{"compound": "Ga3Y5Ge", "space_group": "Cm, No. 8", "method": "optB88-vdW", "remark": "doubtful: it includes the strain energy of another functional's geometry", "ΔE_mix vs. C2/m Y5Ga4 and C2/m Y5Ge4 [meV/atom]": -5.308}